{"compound": "Al2AuNiLa", "space_group": "P4/nmm", "method": "r²SCAN", "Au 5d orbital occupancy per atom": 9.5, "band center ε_5d − EF of occupied Au states [eV]": -5.50, "Al 3p orbital occupancy per atom": 2.3, "band center ε_3p − EF of occupied Al states [eV]": -2.86}
{"compound": "La2BiCuS5", "space_group": "Pnma", "method": "r²SCAN", "Cu 3d orbital occupancy per atom": 9.7, "VBM-referenced center of mass of the occupied Cu 3d partial DOS [eV]": -1.87, "S 3p orbital occupancy per atom": 4.7, "VBM-referenced center of mass of the occupied S 3p partial DOS [eV]": -2.93}
{"compound": "Cr2SeSBr2", "space_group": "Pmm2", "method": "r²SCAN+rVV10", "Br 4p orbital occupancy per atom": 5.4, "VBM-referenced center of mass of the occupied Br 4p partial DOS [eV]": -2.67}
{"compound": "V4SiSb2", "space_group": "I4/mcm", "method": "r²SCAN", "Sb 5p orbital occupancy per atom": 3.7, "band center ε_5p − EF of occupied Sb states [eV]": -3.73}
{"compound": "ferroelectric orthorhombic zirconium oxide", "method": "r²SCAN", "Zr 4d orbital occupancy per atom": 1.7, "VBM-referenced center of mass of the occupied Zr 4d partial DOS [eV]": -3.31, "O 2p orbital occupancy per atom": 4.9, "VBM-referenced center of mass of the occupied O 2p partial DOS [eV]": -2.30}
{"compound": "InNi7Sb2", "space_group": "I4/mmm", "method": "r²SCAN", "Sb 5s orbital occupancy per atom": 1.6, "band center ε_5s − EF of occupied Sb states [eV]": -10.40, "Sb 5p orbital occupancy per atom": 3.6, "band center ε_5p − EF of occupied Sb states [eV]": -4.25}
{"compound": "Y4Ag2InAl", "space_group": "R-3m", "method": "r²SCAN", "Y 4d orbital occupancy per atom": 2.0, "band center ε_4d − EF of occupied Y states [eV]": -1.98, "Ag 4d orbital occupancy per atom": 9.8, "band center ε_4d − EF of occupied Ag states [eV]": -5.11, "In 5s orbital occupancy per atom": 1.2, "band center ε_5s − EF of occupied In states [eV]": -5.85}
{"compound": "FeCoSr2O6", "space_group": "I4/mmm", "method": "r²SCAN+U", "Co 3d orbital occupancy per atom": 6.8, "band center ε_3d − EF of occupied Co states [eV]": -5.02, "Fe 3d orbital occupancy per atom": 5.6, "band center ε_3d − EF of occupied Fe states [eV]": -5.76, "O 2p orbital occupancy per atom": 5.1, "band center ε_2p − EF of occupied O states [eV]": -2.53}
{"compound": "delafossite AgInO2", "space_group": "R-3m", "method": "r²SCAN", "O 2p orbital occupancy per atom": 5.0, "VBM-referenced center of mass of the occupied O 2p partial DOS [eV]": -3.14}
{"compound": "Hf7CeO16", "space_group": "P1", "method": "r²SCAN", "O 2p orbital occupancy per atom": 4.9, "VBM-referenced center of mass of the occupied O 2p partial DOS [eV]": -2.34}
{"compound": "Pt3Ba8Si43", "space_group": "R32", "method": "r²SCAN", "Ba 5p orbital occupancy per atom": 6.0, "band center ε_5p − EF of occupied Ba states [eV]": -14.42, "Pt 5d orbital occupancy per atom": 9.1, "band center ε_5d − EF of occupied Pt states [eV]": -4.13, "Si 3p orbital occupancy per atom": 3.0, "band center ε_3p − EF of occupied Si states [eV]": -4.37}
{"compound": "SnGeSe2", "space_group": "Pmc21", "method": "r²SCAN+rVV10", "Se 4p orbital occupancy per atom": 4.4, "VBM-referenced center of mass of the occupied Se 4p partial DOS [eV]": -2.93}